Simulation summary

[SevenNet-l3i5 (machine-learned potential)] monoclinic CoPt3Ni2 (space group No. 12), -0.75% equibiaxial strain in (001): E(ε) − E(0) = 1.136 meV atom⁻¹, ⟨σ∥⟩ (tension positive) = -1.801 GPa
[PET-OMat-S (machine-learned potential)] CdZnO2 (space group R3m), +1% biaxial strain in the (0001) plane: E(ε) − E(0) = 1.373 meV atom⁻¹, ⟨σ∥⟩ (tension positive) = 1.509 GPa
[PET-MAD-S 1.6 (machine-learned potential)] hexagonal K6ZnTe4 (space group No. 186), +2% equibiaxial strain in (0001): E(ε) − E(0) = 2.597 meV atom⁻¹, ⟨σ∥⟩ (tension positive) = 0.551 GPa
[PET-OMat-S (machine-learned potential)] monoclinic Ti3VO6 (space group No. 6), uniaxial [010] strain of +1% (remark: doubtful: it relaxed to a cell whose proportions differ from the given one's by over 8%): E(ε) − E(0) = 0.668 meV atom⁻¹, tension-positive uniaxial stress = 1.929 GPa
[PBE] trigonal LaYO3 (space group No. 164), under +2.25% shear between [11-20] and [1-100]: E(ε) − E(0) = 0.862 meV atom⁻¹, σ_shear = 0.808 GPa
[PBE] TiSiC2 (space group R3m), +2% uniaxial strain along [0001]: E(ε) − E(0) = 4.601 meV atom⁻¹, tension-positive uniaxial stress = 6.282 GPa
[PET-OMAD-S+D3(BJ) (machine-learned potential)] trigonal Sn3S5Se (space group No. 156), -1.5% equibiaxial strain in (0001): E(ε) − E(0) = 4.390 meV atom⁻¹, ⟨σ∥⟩ (tension positive) = -2.226 GPa
[PBE] tetragonal PNbS4 (space group No. 82), +2% equibiaxial strain in (001): E(ε) − E(0) = 0.775 meV atom⁻¹, ⟨σ∥⟩ (tension positive) = 0.237 GPa